{"formula": "InGaAlAs3", "sg": "P3m1", "case": "Sn_{As} (next to 1 Al and 3 Ga), 1 out of 12", "xc": "r²SCAN", "lattice constant a [Å]": 4.129, "lattice constant c [Å]": 10.23, "mean distance from the doped site to its 4 nearest neighbours [Å]": 2.614, "change in volume per atom [%]": 2.191}